DFT results

## GaAs doped with mercury to a concentration of 1.5×10¹⁴ cm⁻³ at a strain of +0.6%
effective-mass theory with HSE06 parameters and dopant level results
remark: the next with an even envelope
spacing to the next energy level: 24.1 meV

## crystal of GaAs strained to +0.26% and doped with 1×10¹³ germanium atoms per cubic centimeter
VASP (r2SCAN) results
remark: the next with an even envelope
spacing to the next energy level: 10.7 meV